r2SCAN meta-GGA predicts that delta′-NbN (P63/mmc) (at 300 K) has a force from third-order IFCs as % of that from second-order IFCs at classical thermal displacements of 10, a percentage of the inverse lifetime of heat-carrying phonons due to four-phonon collisions of 6 and a coherences' conductivity κ<sub>C</sub> as a percentage of total lattice thermal conductivity of 0.00.

r2SCAN+rVV10 predicts that RbLuS<sub>2</sub> (R-3m) has an E<sub>f</sub> of -2.13 eV atom⁻¹.

r2SCAN meta-GGA predicts that Mg<sub>2</sub>AlO<sub>2</sub>(BO<sub>3</sub>) (Pbam) (at 600 K) has a force from third-order IFCs as % of that from second-order IFCs at classical thermal displacements of 17, a percentage of the inverse lifetime of heat-carrying phonons due to four-phonon collisions of 10 and a coherences' conductivity κ<sub>C</sub> as a percentage of total lattice thermal conductivity of 16.

r2SCAN+rVV10 and r2SCAN predicts that C2H2O4Pb (P212121) has a peak center of the strongest Raman line of 2958 cm⁻¹, a percentage contribution of the strongest mode to the total integrated Raman intensity of 8, a differential Raman cross section per unit volume of the strongest line of 65 ×10⁻⁹ per cm per sr, a summed Raman efficiency ΣS_i (all peaks) of 800 ×10⁻⁹ per cm per sr and an average electronic contribution to the dielectric constant of 3.37.

r2SCAN meta-GGA predicts that Lu<sub>2</sub>MoO<sub>6</sub> (I-42m) has a highest thickness-shear piezoelectric coupling K² of 2.1 %, a largest effective transverse piezoelectric coefficient of a clamped film of 0.42 C/m2 and a maximum energy harvesting figure of merit of 1.6 GPa.

r2SCAN meta-GGA gives AgBS<sub>2</sub> (R3c) (remark: signs depend on the cell's orientation) an ionic part of the EO coefficient r<sub>22</sub> of -0.32 pm/V, an ionic part of the EO coefficient r<sub>51</sub> of 0.60 pm/V, an ionic part of the EO coefficient r<sub>13</sub> of -0.04 pm/V and an ionic part of the EO coefficient r<sub>33</sub> of -1.36 pm/V.

HSE06+SOC predicts that electrons in Pt<sub>5</sub>PbSi (P4/mmm) has a S (900 K, doping 1e+18 cm⁻³) of -1 μV/K, a S (900 K, doping 1e+19 cm⁻³) of -1 μV/K, a S (900 K, doping 1e+20 cm⁻³) of -2 μV/K and a S (900 K, doping 1e+21 cm⁻³) of -14 μV/K.

r2SCAN meta-GGA gives HfTaN (P4/nmm) a calculated E<sub>g</sub> of 0.00 eV.